Computed values

* Si3N4/GaN(1-100), Si atom (bonded to 1 H at 1.46 Å and 3 N at 1.74 to 1.79 Å; 5.0 Å into the amorphous Si3N4 from the interface) in a stack: HSE06 ΔSCF (remark: atoms' shifts narrowly missed their lab check; one small model of the interface; the frozen core made Si's shifts 12% too large in test molecules) Si 2p CLS vs. mean BE inside a-Si3N4 -0.25 eV